DFT results

rev-vdW-DF2 predicts that a 2D sheet of SnPtS2Se2 in No. 10 (1 monolayer) has a directional harmonic mean hole mass ⟨1/mh*⟩⁻¹ of 0.513 m₀.
LDA predicts that ordered Ga0.2Al0.8As0.6Sb0.4 in No. 160 (remark: doubtful: the gap is so narrow that the bands may be inverted) has a directional harmonic mean hole mass ⟨1/mh*⟩⁻¹ of 0.122 m₀.